Simulation summary

According to rev-vdW-DF2//r2SCAN+rVV10, the etch step (*Ge)(*GeH)(*Si)SiH + Cl2(g) → (*Ge)(*Si)SiHCl + *GeHCl (Cl2 breaking the Si-Ge dimer bond) on Si₀.₅Ge₀.₅(100)-(2×1) with its dimer atoms each bearing one H (site with one Si atom initially bonded to one H (1.49 Å), one Si (2.36 Å) and two Ge (2.40, 2.45 Å), 1.22 nm² surface cell) (remark: not checked against measurements; one random arrangement of the alloy) has an adsorption energy before reaction (negative if bound) of -0.26 eV and a reaction energy from the separated reactants to the product of -3.03 eV.